Relaxed structures from a DFT study of these cases:
- the reaction Ga* + F* + H2O(g) → Ga(OH)* + HF(g) at a top Ga atom (originally bonded to 5 F) on GaF3(01-12) at its fivefold site
- the reaction Ga(OH)* + 2 F* → Ga vacancy + GaF2(OH)(g) at a top Ga atom (originally bonded to 5 F) on GaF3(01-12) at its fivefold site
- the reaction Ga* + 3 F* → Ga vacancy + GaF3(g) at a top Ga atom (originally bonded to 5 F) on GaF3(01-12) at its fivefold site
- the reaction Ga* + 3 F* + H2O(g) → Ga vacancy + GaF2(OH)(g) + HF(g) at a top Ga atom (originally bonded to 5 F) on GaF3(01-12) at its fivefold site
- the vacancy left by removing a top Ga atom (originally bonded to 5 F) and 3 F on GaF3(01-12) at its fivefold site
- the etch reaction GaF3(s) + H2O(g) → GaF2(OH)(g) + HF(g) of bulk GaF3 (R-3c)
- a top Ga atom (originally bonded to 5 F) carrying 1 OH (the surface has 1 F fewer) on GaF3(01-12) at its fivefold site

They can include metastable forms and reference structures, such as a clean host or a free molecule. Learned potentials proposed many of the starting structures, and made any amorphous part.

A slab (F143Ga48HO), relaxed in r2SCAN+rVV10 with the first 56 atoms held:
193
Lattice="14.2072 0 0 0.9766 14.1736 0 0 0 30" pbc="T T F"
F 6.819 0.623 6
F 13.922 0.623 6
F 3.511 4.167 6.001
F 10.614 4.166 6
F 7.306 7.71 6
F 14.411 7.71 6
F 3.999 11.253 6
F 11.103 11.253 6
F 2.131 0.551 7.268
F 9.235 0.551 7.268
F 4.355 1.89 7.332
F 11.459 1.89 7.331
F 5.927 4.095 7.269
F 13.031 4.095 7.268
F 1.047 5.433 7.332
F 8.151 5.433 7.331
F 2.62 7.638 7.269
F 9.723 7.638 7.268
F 4.843 8.977 7.332
F 11.947 8.977 7.331
F 6.415 11.182 7.269
F 13.519 11.181 7.269
F 1.536 12.52 7.332
F 8.639 12.52 7.331
Ga 0.254 0.226 7.605
Ga 7.357 0.226 7.605
Ga 4.05 3.77 7.606
Ga 11.153 3.77 7.605
Ga 0.742 7.313 7.606
Ga 7.846 7.313 7.605
Ga 4.538 10.857 7.606
Ga 11.642 10.857 7.605
Ga 3.792 0.278 8.02
Ga 10.896 0.278 8.02
Ga 0.484 3.821 8.02
Ga 7.588 3.821 8.02
Ga 4.28 7.365 8.02
Ga 11.384 7.365 8.02
Ga 0.973 10.908 8.02
Ga 8.076 10.908 8.02
F 7.137 2.047 8.249
F 14.241 2.047 8.249
F 2.252 3.317 8.225
F 9.355 3.317 8.225
F 3.829 5.591 8.25
F 10.933 5.591 8.249
F 6.048 6.86 8.226
F 13.151 6.86 8.225
F 7.626 9.134 8.249
F 14.729 9.134 8.25
F 2.74 10.403 8.226
F 9.844 10.403 8.225
F 4.318 12.678 8.249
F 11.421 12.678 8.249
F 6.536 13.947 8.225
F 13.639 13.947 8.225
F 4.57 3.449 9.466
F 11.674 3.443 9.461
F 1.263 6.996 9.47
F 8.365 6.992 9.469
F 5.062 10.536 9.466
F 12.162 10.533 9.467
F 1.752 14.077 9.464
F 8.854 14.076 9.466
F 3.42 0.877 9.711
F 10.524 0.873 9.713
F 7.212 4.42 9.71
F 14.31 4.434 9.7
F 3.917 7.963 9.714
F 11.027 7.953 9.72
F 7.709 11.505 9.712
F 14.808 11.511 9.709
F 2.463 4.432 10.848
F 5.768 0.885 10.865
F 12.87 0.884 10.862
F 1.011 2.24 10.851
F 8.115 2.237 10.873
F 9.562 4.422 10.851
F 4.812 5.785 10.886
F 11.921 5.779 10.882
F 6.263 7.97 10.88
F 13.367 7.97 10.872
F 1.508 9.331 10.876
F 8.611 9.325 10.878
F 2.956 11.523 10.853
F 10.058 11.511 10.868
F 5.301 12.876 10.879
F 12.401 12.867 10.883
Ga 0.468 0.469 11.216
Ga 7.572 0.462 11.22
Ga 4.263 4.011 11.221
Ga 11.365 4.006 11.212
Ga 8.071 7.549 11.226
Ga 0.963 7.555 11.23
Ga 4.756 11.099 11.22
Ga 11.862 11.088 11.224
Ga 4.025 0.474 11.483
Ga 11.13 0.467 11.484
Ga 0.715 4.015 11.454
Ga 7.819 4.011 11.478
Ga 11.631 7.55 11.505
Ga 4.518 7.561 11.489
Ga 1.213 11.106 11.475
Ga 8.314 11.097 11.483
F 9.321 0.049 11.83
F 2.215 0.059 11.832
F 3.728 2.303 11.839
F 10.836 2.296 11.841
F 6.01 3.591 11.826
F 13.116 3.582 11.806
F 0.427 5.836 11.833
F 7.533 5.838 11.841
F 2.71 7.14 11.831
F 9.819 7.127 11.83
F 4.221 9.39 11.841
F 6.504 10.68 11.827
F 13.612 10.677 11.824
F 0.912 12.936 11.834
F 8.018 12.927 11.84
F 11.333 9.38 11.851
F 0.102 1.116 12.987
F 7.206 1.095 12.99
F 3.889 4.638 12.997
F 10.984 4.642 12.978
F 0.603 8.19 12.999
F 7.722 8.178 12.999
F 4.399 11.737 12.99
F 11.498 11.714 12.997
F 4.554 0.146 13.244
F 11.67 0.124 13.242
F 1.28 3.628 13.191
F 8.353 3.661 13.23
F 1.771 10.788 13.22
F 8.851 10.757 13.238
F 5.036 7.217 13.251
F 12.182 7.213 13.256
F 13.368 4.537 14.349
F 6.265 4.558 14.441
F 1.577 5.951 14.369
F 13.871 11.676 14.416
F 9.581 1.007 14.459
F 2.471 1.052 14.475
F 4.829 2.449 14.505
F 11.96 2.422 14.474
F 8.662 5.958 14.48
F 2.95 8.077 14.531
F 10.114 8.059 14.466
F 5.332 9.521 14.472
F 12.488 9.511 14.547
F 6.766 11.638 14.47
F 2.041 13.095 14.461
F 9.139 13.06 14.474
Ga 0.673 0.717 14.68
Ga 7.777 0.68 14.68
Ga 4.461 4.247 14.69
Ga 11.562 4.212 14.657
Ga 1.136 7.77 14.706
Ga 8.312 7.765 14.687
Ga 4.962 11.321 14.682
Ga 12.083 11.31 14.685
Ga 0.968 4.235 15.002
Ga 4.275 0.673 15.11
Ga 11.38 0.661 15.102
Ga 8.064 4.206 15.091
Ga 4.782 7.762 15.114
Ga 1.463 11.329 15.08
Ga 8.576 11.292 15.102
Ga 11.943 7.732 15.165
F 6.129 0.236 15.372
F 13.248 0.267 15.387
F 0.514 2.416 15.432
F 7.612 2.355 15.43
F 2.795 3.822 15.397
F 9.917 3.759 15.354
F 6.646 7.328 15.355
F 8.14 9.442 15.437
F 1.004 9.506 15.384
F 3.317 10.889 15.378
F 10.433 10.865 15.367
F 4.801 13.001 15.432
F 11.921 12.986 15.447
F 11.458 5.847 15.482
F 4.329 5.907 15.467
O 13.777 7.278 15.543
H 13.894 6.453 16.066
F 0.46 4.969 16.54
F 3.918 1.227 16.719
F 11.029 1.239 16.704
F 7.696 4.758 16.698
F 4.468 8.33 16.727
F 11.409 8.276 16.735
F 1.093 11.916 16.677
F 8.228 11.87 16.704

A slab (F143Ga48HO), relaxed in r2SCAN+rVV10 with the first 56 atoms held:
193
Lattice="14.2072 0 0 0.9766 14.1736 0 0 0 30" pbc="T T F"
F 6.819 0.623 6
F 13.922 0.623 6
F 3.511 4.167 6.001
F 10.614 4.166 6
F 7.306 7.71 6
F 14.411 7.71 6
F 3.999 11.253 6
F 11.103 11.253 6
F 2.131 0.551 7.268
F 9.235 0.551 7.268
F 4.355 1.89 7.332
F 11.459 1.89 7.331
F 5.927 4.095 7.269
F 13.031 4.095 7.268
F 1.047 5.433 7.332
F 8.151 5.433 7.331
F 2.62 7.638 7.269
F 9.723 7.638 7.268
F 4.843 8.977 7.332
F 11.947 8.977 7.331
F 6.415 11.182 7.269
F 13.519 11.181 7.269
F 1.536 12.52 7.332
F 8.639 12.52 7.331
Ga 0.254 0.226 7.605
Ga 7.357 0.226 7.605
Ga 4.05 3.77 7.606
Ga 11.153 3.77 7.605
Ga 0.742 7.313 7.606
Ga 7.846 7.313 7.605
Ga 4.538 10.857 7.606
Ga 11.642 10.857 7.605
Ga 3.792 0.278 8.02
Ga 10.896 0.278 8.02
Ga 0.484 3.821 8.02
Ga 7.588 3.821 8.02
Ga 4.28 7.365 8.02
Ga 11.384 7.365 8.02
Ga 0.973 10.908 8.02
Ga 8.076 10.908 8.02
F 7.137 2.047 8.249
F 14.241 2.047 8.249
F 2.252 3.317 8.225
F 9.355 3.317 8.225
F 3.829 5.591 8.25
F 10.933 5.591 8.249
F 6.048 6.86 8.226
F 13.151 6.86 8.225
F 7.626 9.134 8.249
F 14.729 9.134 8.25
F 2.74 10.403 8.226
F 9.844 10.403 8.225
F 4.318 12.678 8.249
F 11.421 12.678 8.249
F 6.536 13.947 8.225
F 13.639 13.947 8.225
F 4.572 3.445 9.464
F 11.674 3.447 9.466
F 1.257 6.992 9.469
F 8.369 6.991 9.465
F 5.059 10.535 9.466
F 12.166 10.534 9.464
F 1.75 14.077 9.468
F 8.857 14.078 9.465
F 3.42 0.876 9.711
F 10.527 0.878 9.711
F 7.218 4.421 9.711
F 14.32 4.416 9.713
F 3.911 7.969 9.708
F 11.011 7.967 9.709
F 7.705 11.509 9.71
F 14.815 11.5 9.717
F 5.772 0.885 10.859
F 12.877 0.882 10.867
F 1.014 2.237 10.886
F 8.12 2.243 10.875
F 2.461 4.424 10.86
F 9.566 4.429 10.863
F 4.815 5.782 10.865
F 11.912 5.785 10.873
F 6.261 7.975 10.852
F 13.362 7.972 10.868
F 1.506 9.324 10.884
F 8.609 9.33 10.873
F 2.951 11.51 10.872
F 10.056 11.518 10.856
F 5.301 12.87 10.875
F 12.407 12.872 10.873
Ga 0.473 0.459 11.225
Ga 7.575 0.467 11.218
Ga 4.266 4.009 11.216
Ga 11.37 4.01 11.22
Ga 0.959 7.549 11.229
Ga 8.061 7.555 11.218
Ga 4.757 11.094 11.221
Ga 11.86 11.097 11.216
Ga 4.03 0.47 11.48
Ga 11.133 0.471 11.482
Ga 0.72 4.013 11.484
Ga 7.823 4.016 11.482
Ga 4.519 7.555 11.475
Ga 11.617 7.56 11.476
Ga 1.211 11.093 11.494
Ga 8.315 11.103 11.479
F 2.222 0.045 11.827
F 9.324 0.05 11.825
F 3.734 2.299 11.837
F 10.838 2.299 11.84
F 6.014 3.594 11.826
F 13.118 3.593 11.829
F 0.424 5.839 11.844
F 7.528 5.845 11.838
F 2.712 7.12 11.808
F 9.808 7.14 11.826
F 4.227 9.383 11.84
F 11.323 9.389 11.836
F 6.507 10.681 11.827
F 13.605 10.681 11.832
F 0.92 12.922 11.849
F 8.02 12.931 11.839
F 0.109 1.085 12.999
F 7.209 1.102 12.988
F 3.899 4.647 12.984
F 11.005 4.642 12.991
F 0.598 8.18 12.999
F 7.702 8.194 12.989
F 4.391 11.733 12.99
F 11.49 11.737 12.982
F 4.571 0.132 13.234
F 11.671 0.131 13.238
F 1.258 3.683 13.242
F 8.359 3.676 13.237
F 5.09 7.208 13.215
F 12.136 7.211 13.231
F 8.86 10.762 13.233
F 1.741 10.738 13.254
F 2.989 8.106 14.336
F 9.582 1.026 14.443
F 6.776 11.66 14.438
F 2.476 0.998 14.453
F 4.853 2.439 14.464
F 11.958 2.437 14.484
F 6.272 4.561 14.455
F 13.376 4.56 14.462
F 1.564 5.99 14.511
F 8.633 5.985 14.475
F 10.063 8.099 14.493
F 5.357 9.532 14.475
F 12.442 9.522 14.459
F 13.866 11.652 14.471
F 2.023 13.045 14.525
F 9.147 13.071 14.476
Ga 0.675 0.676 14.692
Ga 7.783 0.695 14.678
Ga 4.468 4.237 14.675
Ga 11.573 4.234 14.684
Ga 1.181 7.793 14.698
Ga 8.252 7.781 14.685
Ga 4.977 11.333 14.678
Ga 12.066 11.322 14.668
Ga 4.284 0.68 15.095
Ga 11.378 0.673 15.098
Ga 0.972 4.22 15.104
Ga 8.071 4.218 15.099
Ga 4.746 7.77 15.062
Ga 11.875 7.751 15.09
Ga 1.466 11.258 15.128
Ga 8.571 11.308 15.092
F 13.708 7.275 15.336
F 6.14 0.246 15.372
F 13.231 0.243 15.385
F 0.526 2.36 15.433
F 7.623 2.368 15.437
F 2.828 3.782 15.374
F 9.925 3.783 15.37
F 4.31 5.915 15.417
F 11.401 5.907 15.442
F 6.603 7.346 15.38
F 8.105 9.46 15.433
F 3.347 10.898 15.393
F 10.423 10.869 15.37
F 4.828 13.006 15.44
F 11.898 12.996 15.429
O 1.054 9.416 15.578
H 0.709 9.399 16.48
F 11.005 1.23 16.703
F 3.926 1.257 16.697
F 0.611 4.766 16.715
F 7.718 4.786 16.704
F 4.319 8.319 16.659
F 11.595 8.35 16.703
F 1.078 11.826 16.741
F 8.207 11.868 16.698

A slab (F143Ga48HO), relaxed in r2SCAN+rVV10 with the first 56 atoms held:
193
Lattice="14.2072 0 0 0.9766 14.1736 0 0 0 30" pbc="T T F"
F 6.819 0.623 6
F 13.922 0.623 6
F 3.511 4.167 6.001
F 10.614 4.166 6
F 7.306 7.71 6
F 14.411 7.71 6
F 3.999 11.253 6
F 11.103 11.253 6
F 2.131 0.551 7.268
F 9.235 0.551 7.268
F 4.355 1.89 7.332
F 11.459 1.89 7.331
F 5.927 4.095 7.269
F 13.031 4.095 7.268
F 1.047 5.433 7.332
F 8.151 5.433 7.331
F 2.62 7.638 7.269
F 9.723 7.638 7.268
F 4.843 8.977 7.332
F 11.947 8.977 7.331
F 6.415 11.182 7.269
F 13.519 11.181 7.269
F 1.536 12.52 7.332
F 8.639 12.52 7.331
Ga 0.254 0.226 7.605
Ga 7.357 0.226 7.605
Ga 4.05 3.77 7.606
Ga 11.153 3.77 7.605
Ga 0.742 7.313 7.606
Ga 7.846 7.313 7.605
Ga 4.538 10.857 7.606
Ga 11.642 10.857 7.605
Ga 3.792 0.278 8.02
Ga 10.896 0.278 8.02
Ga 0.484 3.821 8.02
Ga 7.588 3.821 8.02
Ga 4.28 7.365 8.02
Ga 11.384 7.365 8.02
Ga 0.973 10.908 8.02
Ga 8.076 10.908 8.02
F 7.137 2.047 8.249
F 14.241 2.047 8.249
F 2.252 3.317 8.225
F 9.355 3.317 8.225
F 3.829 5.591 8.25
F 10.933 5.591 8.249
F 6.048 6.86 8.226
F 13.151 6.86 8.225
F 7.626 9.134 8.249
F 14.729 9.134 8.25
F 2.74 10.403 8.226
F 9.844 10.403 8.225
F 4.318 12.678 8.249
F 11.421 12.678 8.249
F 6.536 13.947 8.225
F 13.639 13.947 8.225
F 4.583 3.425 9.453
F 11.673 3.448 9.466
F 1.224 7.02 9.49
F 8.372 6.995 9.474
F 5.067 10.541 9.463
F 12.157 10.538 9.471
F 1.751 14.076 9.463
F 8.852 14.075 9.468
F 3.418 0.866 9.715
F 10.52 0.875 9.713
F 7.224 4.415 9.715
F 14.309 4.429 9.7
F 11.032 7.949 9.726
F 3.918 7.998 9.69
F 7.705 11.504 9.714
F 14.812 11.501 9.714
F 1.017 2.237 10.848
F 2.473 4.407 10.828
F 4.843 5.763 10.828
F 6.273 7.961 10.849
F 5.764 0.872 10.87
F 12.866 0.891 10.857
F 8.118 2.234 10.878
F 9.57 4.425 10.867
F 11.921 5.788 10.899
F 13.362 7.98 10.924
F 1.514 9.326 10.932
F 8.609 9.323 10.892
F 2.958 11.514 10.868
F 10.048 11.514 10.865
F 5.29 12.862 10.905
F 12.395 12.873 10.888
Ga 0.463 0.472 11.214
Ga 7.571 0.461 11.22
Ga 4.275 4.002 11.196
Ga 11.376 4.011 11.22
Ga 8.069 7.546 11.238
Ga 4.755 11.083 11.22
Ga 11.854 11.093 11.226
Ga 0.957 7.55 11.292
Ga 0.724 4.011 11.45
Ga 4.517 7.535 11.43
Ga 4.018 0.467 11.487
Ga 11.128 0.475 11.484
Ga 7.829 4.008 11.487
Ga 11.624 7.56 11.52
Ga 1.204 11.107 11.485
Ga 8.311 11.096 11.484
F 2.73 7.031 11.706
F 2.208 0.059 11.838
F 9.319 0.051 11.832
F 3.738 2.297 11.838
F 10.836 2.303 11.846
F 6.017 3.584 11.823
F 13.124 3.572 11.809
F 0.417 5.812 11.846
F 7.534 5.834 11.846
F 4.266 9.364 11.821
F 6.504 10.678 11.83
F 13.6 10.685 11.829
F 0.9 12.946 11.824
F 8.018 12.925 11.846
F 9.813 7.138 11.852
F 11.313 9.391 11.855
F 0.096 1.142 12.981
F 7.196 1.094 12.992
F 3.914 4.643 12.969
F 11.007 4.654 12.991
F 7.696 8.182 13.019
F 4.381 11.658 13.025
F 11.46 11.729 12.995
F 0.638 8.107 13.069
F 4.534 0.101 13.246
F 11.674 0.143 13.245
F 1.32 3.647 13.188
F 8.368 3.655 13.241
F 5.111 7.169 13.167
F 1.755 10.859 13.235
F 12.135 7.233 13.292
F 8.824 10.753 13.252
F 3.025 8.304 13.864
F 13.422 4.566 14.335
F 9.576 1.006 14.434
F 4.853 2.402 14.423
F 1.755 5.978 14.385
F 13.82 11.717 14.385
F 2.473 1.066 14.476
F 11.969 2.453 14.493
F 6.28 4.493 14.455
F 8.507 5.971 14.494
F 12.459 9.542 14.524
F 6.695 11.548 14.466
F 9.113 13.048 14.478
F 2.014 13.15 14.474
Ga 4.482 4.189 14.644
F 10.034 7.992 14.644
Ga 7.777 0.675 14.675
Ga 0.663 0.776 14.68
Ga 11.613 4.251 14.666
Ga 8.203 7.769 14.737
Ga 4.893 11.345 14.744
Ga 12.038 11.329 14.685
Ga 1.407 7.823 14.81
Ga 4.508 7.706 14.918
F 5.157 9.497 14.922
Ga 1.026 4.294 14.983
Ga 4.276 0.68 15.099
Ga 11.372 0.681 15.099
Ga 8.08 4.187 15.112
Ga 8.537 11.283 15.102
Ga 1.39 11.404 15.082
Ga 12.058 7.745 15.181
F 6.127 0.232 15.364
F 13.239 0.319 15.397
F 0.534 2.467 15.425
F 2.844 3.789 15.388
F 9.945 3.825 15.354
F 4.383 5.873 15.401
F 6.429 7.431 15.376
F 1.057 9.572 15.363
F 10.393 10.875 15.385
F 11.891 13.006 15.45
F 7.639 2.338 15.457
F 11.556 5.864 15.526
O 13.925 7.322 15.503
F 8.061 9.449 15.475
F 3.243 11.011 15.462
F 4.808 13.027 15.48
H 14.016 6.54 16.086
F 3.009 7.792 16.108
F 0.548 4.991 16.541
F 3.952 1.282 16.7
F 10.985 1.253 16.696
F 7.713 4.746 16.721
F 8.15 11.871 16.694
F 0.968 11.983 16.672
F 11.581 8.308 16.761

A slab (F143Ga48HO), relaxed in r2SCAN+rVV10 with the first 56 atoms held:
193
Lattice="14.2072 0 0 0.9766 14.1736 0 0 0 30" pbc="T T F"
F 6.819 0.623 6
F 13.922 0.623 6
F 3.511 4.167 6.001
F 10.614 4.166 6
F 7.306 7.71 6
F 14.411 7.71 6
F 3.999 11.253 6
F 11.103 11.253 6
F 2.131 0.551 7.268
F 9.235 0.551 7.268
F 4.355 1.89 7.332
F 11.459 1.89 7.331
F 5.927 4.095 7.269
F 13.031 4.095 7.268
F 1.047 5.433 7.332
F 8.151 5.433 7.331
F 2.62 7.638 7.269
F 9.723 7.638 7.268
F 4.843 8.977 7.332
F 11.947 8.977 7.331
F 6.415 11.182 7.269
F 13.519 11.181 7.269
F 1.536 12.52 7.332
F 8.639 12.52 7.331
Ga 0.254 0.226 7.605
Ga 7.357 0.226 7.605
Ga 4.05 3.77 7.606
Ga 11.153 3.77 7.605
Ga 0.742 7.313 7.606
Ga 7.846 7.313 7.605
Ga 4.538 10.857 7.606
Ga 11.642 10.857 7.605
Ga 3.792 0.278 8.02
Ga 10.896 0.278 8.02
Ga 0.484 3.821 8.02
Ga 7.588 3.821 8.02
Ga 4.28 7.365 8.02
Ga 11.384 7.365 8.02
Ga 0.973 10.908 8.02
Ga 8.076 10.908 8.02
F 7.137 2.047 8.249
F 14.241 2.047 8.249
F 2.252 3.317 8.225
F 9.355 3.317 8.225
F 3.829 5.591 8.25
F 10.933 5.591 8.249
F 6.048 6.86 8.226
F 13.151 6.86 8.225
F 7.626 9.134 8.249
F 14.729 9.134 8.25
F 2.74 10.403 8.226
F 9.844 10.403 8.225
F 4.318 12.678 8.249
F 11.421 12.678 8.249
F 6.536 13.947 8.225
F 13.639 13.947 8.225
F 4.571 3.448 9.468
F 11.678 3.448 9.464
F 1.264 6.998 9.472
F 8.367 6.988 9.466
F 5.056 10.532 9.467
F 12.163 10.534 9.464
F 1.753 14.078 9.464
F 8.854 14.075 9.466
F 3.423 0.874 9.713
F 10.524 0.878 9.71
F 7.219 4.42 9.711
F 14.323 4.425 9.708
F 3.918 7.949 9.721
F 11.017 7.965 9.712
F 7.7 11.506 9.71
F 14.802 11.515 9.706
F 10.049 11.512 10.85
F 5.769 0.878 10.866
F 12.873 0.89 10.858
F 1.019 2.243 10.862
F 8.121 2.235 10.871
F 2.47 4.432 10.866
F 9.571 4.428 10.856
F 4.816 5.782 10.894
F 11.921 5.788 10.874
F 6.258 7.963 10.883
F 13.368 7.981 10.869
F 1.502 9.334 10.876
F 8.605 9.325 10.868
F 2.949 11.518 10.857
F 5.296 12.867 10.882
F 12.401 12.874 10.874
Ga 0.47 0.472 11.216
Ga 7.574 0.461 11.22
Ga 4.272 4.005 11.226
Ga 11.375 4.011 11.218
Ga 8.068 7.547 11.219
Ga 0.963 7.556 11.23
Ga 4.75 11.092 11.222
Ga 11.852 11.098 11.216
Ga 4.027 0.467 11.485
Ga 11.131 0.473 11.48
Ga 0.724 4.016 11.473
Ga 7.831 4.008 11.477
Ga 4.519 7.553 11.506
Ga 11.627 7.56 11.482
Ga 1.201 11.109 11.469
Ga 8.309 11.096 11.478
F 9.323 0.049 11.826
F 2.216 0.053 11.829
F 3.738 2.295 11.845
F 10.838 2.301 11.838
F 6.022 3.582 11.822
F 13.122 3.591 11.82
F 0.423 5.842 11.83
F 7.538 5.835 11.841
F 9.819 7.135 11.827
F 4.219 9.384 11.845
F 11.323 9.388 11.839
F 6.5 10.676 11.825
F 13.6 10.685 11.822
F 0.908 12.938 11.83
F 8.019 12.924 11.84
F 2.708 7.146 11.852
F 0.104 1.114 12.984
F 7.207 1.092 12.991
F 3.917 4.63 13.003
F 11.015 4.649 12.986
F 0.624 8.186 13.003
F 7.712 8.182 12.984
F 4.381 11.72 12.996
F 11.465 11.738 12.98
F 4.56 0.117 13.243
F 11.67 0.13 13.235
F 1.267 3.65 13.218
F 8.387 3.655 13.224
F 12.18 7.226 13.235
F 1.741 10.791 13.224
F 8.851 10.753 13.231
F 4.995 7.209 13.278
F 9.583 1.013 14.446
F 6.299 4.54 14.415
F 13.393 4.563 14.438
F 1.574 5.968 14.38
F 8.714 5.961 14.444
F 10.101 8.113 14.449
F 6.763 11.65 14.43
F 13.827 11.725 14.392
F 2.484 1.023 14.462
F 4.878 2.411 14.494
F 11.969 2.438 14.465
F 5.339 9.518 14.504
F 12.448 9.546 14.472
F 2.034 13.092 14.455
F 9.14 13.058 14.486
Ga 0.677 0.72 14.678
Ga 7.782 0.683 14.681
Ga 4.503 4.207 14.686
Ga 11.593 4.238 14.675
Ga 1.194 7.77 14.703
Ga 8.309 7.757 14.664
Ga 4.966 11.303 14.681
Ga 12.039 11.336 14.671
O 2.973 8.185 14.899
Ga 4.282 0.651 15.104
Ga 11.383 0.679 15.093
Ga 1 4.24 15.064
Ga 8.099 4.213 15.076
Ga 11.904 7.767 15.094
Ga 8.55 11.287 15.093
Ga 1.387 11.364 15.059
Ga 4.817 7.693 15.192
F 6.676 7.241 15.315
F 6.138 0.226 15.376
F 13.243 0.256 15.37
F 0.526 2.392 15.435
F 7.633 2.364 15.427
F 2.843 3.768 15.352
F 9.951 3.778 15.37
F 11.442 5.914 15.431
F 13.756 7.319 15.374
H 2.987 9.045 15.352
F 8.111 9.428 15.42
F 0.884 9.539 15.364
F 3.276 10.862 15.365
F 10.406 10.868 15.375
F 4.794 12.968 15.441
F 11.89 13.004 15.444
F 4.378 5.846 15.517
F 3.922 1.201 16.713
F 11.027 1.251 16.695
F 7.727 4.792 16.673
F 0.666 4.851 16.658
F 11.552 8.33 16.7
F 8.176 11.837 16.699
F 1.081 11.924 16.677
F 4.781 8.36 16.813
